Calculated properties

Q: What does GGA-PBE give for ZrMnSn2 in Pmm2 (spins ferromagnetic) (remark: doubtful: it includes the strain energy of another functional's geometry)?
A: The enthalpy of formation is -0.06 eV per atom.